{"formula": "Ge: germanium with 1 B and 1 N added, and 3 Ge removed, in charge state −1, structure 814a2f", "xc": "PBEsol", "energy referenced to the starting point [eV]": -0.39}